hydroxylated monoclinic HfO2(-111) (2.3 terminal and 2.3 bridging OH per nm²) with OH replaced by Br at 0.8 per nm², recoil ejection of Hf from the surface, kick along the outward normal to the Hf atom, which has 6 Hf-O and 1 Hf-Br bonds to the surface and lies 2.12 Å below the highest atom, 1.31 nm² cell at 0 K, one trajectory after a recoil of 22.12 eV, the departing fragment being the kicked atoms with any ligands that hung on them, less any that have broken away / r2SCAN molecular dynamics / kinetic energy of the departing fragment along the normal (at 147.75 fs): 0.29 eV / kinetic energy of the departing fragment along the normal (at 203.33 fs): 0.84 eV / kinetic energy of the departing fragment along the normal (at 245.93 fs): 1.93 eV